Calculated properties

Task: estimate the MACE-MPA-0 (machine-learned potential) result for the neutral O interstitial (Oᵢ) in Ca₂AuN (space group P2₁/m) (32-atom cell, from the pure elements).
Answer: E_f -2.90 eV

Q: What does SevenNet-0 (machine-learned potential) give for a neutral Ti-on-Mo antisite (Ti_Mo) in TiMoN (space group P3m1) (27-atom cell, from the pure elements)?
A: The E_f is -1.49 eV.